Calculations on BaLaTe₂ [P6₃/mmc] with DFT-PBE yield a magnetization M of 0.0 μ_B/atom.

With r²SCAN+U, we obtain for Tl2MnCrCl6 [P21/c] a formation energy per atom of -1.4 eV/atom.